Calculated properties

| Compound | Space group | Case | Functional | Remark | Result |
|---|---|---|---|---|---|
| Zr3O | P6322, #182 | - | r²SCAN+rVV10 | - | theoretical band gap 0.0 eV |
| ScTl2KCl6 | Fm-3m, #225 | - | r²SCAN, averaged at 300 K | - | mean hole mass 2.753 mₑ |
| CaCdPb2 | P4/mmm | - | r2SCAN | - | volume 28 Å³/atom |
| RuMg2H4 | Cmcm, #63 | temperature: 600, bands: hse06, doping: 21 | r²SCAN's bands fitted to HSE06's (with spin-orbit coupling) | - | band gap of the bands used, in HSE06 with spin-orbit coupling, negative for an overlap 1.62 eV |
| Bi2BrF7 | Imm2, #44 | - | r²SCAN+rVV10 | - | formation energy -2.2 eV/atom |
| SnIBr | Pnma, #62 | - | r²SCAN+rVV10, averaged at 300 K | - | mean hole mass 1.298 mₑ |
| Cd2CuLuSe4 | R3m, #160 | - | r²SCAN+rVV10 | - | density 6.43 g/cm³; energy above competing phases 42 meV/atom; cohesive energy 3.77 eV/atom |
| Ca2K3SbO6 | C2/m, #12 | - | r2SCAN | - | magnetic moment 0.0 μB/atom |
| AlPt2Sr2 | Immm, #71 | - | PBEsol | - | resistivity at 300 K 20 μΩ cm |
| MoWSe4 | Pmma, #51 | - | r2SCAN | - | electron effective mass 0.73 m_e |
| CuHoGeCl6 | R3, #146 | - | r2SCAN | without LO-TO splitting | highest zone-center phonon 297 cm-1 |
| ZnCa2P2 | Cmc21, #36 | - | r2SCAN | - | electronic permittivity 8.39; lowest optical vibration at Γ 98 cm⁻¹; highest vibration at Γ, with the longitudinal shift 353 cm⁻¹ |
| ZrCu2SeI4 | I4, #79 | - | HSE06 | - | theoretical band gap 1.4 eV |
| ScInBr6 | R3 | - | r2SCAN | - | electronic permittivity by r2SCAN 3.90 |
| Rh3Ca2Ba2H12 | Fmmm, #69 | - | PBEsol | - | density 5.24 g/cm³; states at Fermi level 0.17 per eV per atom |
| GaHo2Ge2 | P4/mbm, #127 | - | a learned potential, quasi-harmonic to first order, on a structure that the potential relaxed and DFT didn't | - | mean linear thermal expansion at 300 K by a learned potential 15.4 10⁻⁶/K; mean Grüneisen parameter at 300 K by a learned potential 1.78; thermal pressure coefficient at 300 K by a learned potential 3.40 MPa/K; thermal expansion along a at 300 K by a learned potential 21.4 10⁻⁶/K; thermal expansion along b at 300 K by a learned potential 21.4 10⁻⁶/K; thermal expansion along c at 300 K by a learned potential 3.4 10⁻⁶/K |
| Mo2Si3 | I4/mmm, #139 | - | r2SCAN | - | volume 14 Å³/atom |
| Ga2GeO5 | C2/c | - | HSE06 | - | theoretical band gap 4.0 eV |
| HgNaBS3 | P-6c2, #188 | - | r2SCAN | - | electronic permittivity 4.98 |
| Nb2CsHO5 | I41md, #109 | - | PBE0 | - | theoretical band gap 4.9 eV |
| PbThTe | I4/mmm | wavelength: 1550, thickness: 10 | r²SCAN+rVV10 | - | least plasma energy over polarisations 1.09 eV; ratio of the second-greatest to the greatest of the three principal plasma energies 1; reflectance at 1550 nm 73 %; plasmonic quality −ε1/ε2 at 1550 nm 1.17; lightness L* 73; redness a* -4 |
| NiTaGe | Pnma, #62 | - | r2SCAN | - | volume 14 Å³/atom |
| AlCoLa2O6 | R-3, #148 | temperature: 300 | Boltzmann equation in r²SCAN+U | - | mean lattice thermal conductivity in r2SCAN+U at 300 K 5.40 W/(m K); lattice thermal conductivity in its worst direction at 300 K by the Boltzmann equation in r2SCAN+U 4.85 W/(m K); ratio of the best direction's lattice thermal conductivity to the worst's at 300 K by the Boltzmann equation in r2SCAN+U 1.34; mean width of the phonons, as a share of their frequency, in r2SCAN+U at 300 K 2.3 %; share of the lattice thermal conductivity that is tunnelling between modes at 300 K by the Boltzmann equation in r2SCAN+U 9 % |
| Ti2S3 | R3m | - | vdW-DF3-opt2 | - | formation energy -1.5 eV/atom |